Calculated properties

Mo4Co3Ir in Pmm2, at 2 GPa; PET-OMat-S (machine-learned potential); cell volume per atom: 13.4 Å³ per atom
C4H12I4N2 in P-1, at 9 GPa; rVV10; me*: 0.67 m_0
TiFePd2 in I4/mmm; PET-OMat-S (machine-learned potential); elastic stiffness constant C44: 91.19 GPa; Voigt-Reuss-Hill Poisson ratio ν_VRH: 0.264; longitudinal wave velocity of the polycrystalline aggregate: 4.878 km/s; S-wave velocity of the polycrystalline material: 2.761 km/s; elastic-constant Debye temperature TD: 375.7 K
Au2MgMn in Fm-3m, #225; SevenNet-l3i5 (machine-learned potential); incompressibility: 107 GPa
GeO8Sn3 in Pmmm, #47; LDA; harmonic mean of the directional hole effective masses: 1.621 m_0
AgIn9Ni5 in P31m, #157, (0001) in-plane biaxial strain of +2%, no out-of-plane cell relaxation; HSE06; mean density of states in a window of roughly ±0.4 eV centred on EF: 0.253 states/eV per atom; average of the two in-plane principal stresses (tension taken as positive): 4.067 GPa
NaO4Ti2 in Fd-3m, #227; r2SCAN; crystal density: 3.760 g/cm3; average nearest-neighbor distance: 2.034 angstrom; lattice constant a: 8.643 angstrom; shortest Ti nearest-neighbor distance: 2.015 angstrom
NOIF4 in I4cm, at 1 GPa; HSE06+D3; lattice constant a: 6.286 angstrom; unit cell dimension c: 11.02 angstrom; crystal density: 3.551 g/cm3; average nearest-neighbor distance: 1.744 angstrom; average of the 4 shortest interatomic distances from the I site: 2.018 angstrom
manganese(II) hexafluorotitanate in P-1, #2; HSE06; heat of formation: -3.39 eV atom⁻¹
CGeSn in Imma, #74; PET-OMat-S (machine-learned potential); cell volume per atom: 21.4 Å³ per atom
UCoAl in P-62m, +2.25% biaxial strain in the (0001) plane, other dimensions held; PBEsol; magnetic moment: 0.37 μ_B/atom
Ge4Ni3 in R-3m, #166; PBEsol; cell volume per atom: 14.2 Å³ per atom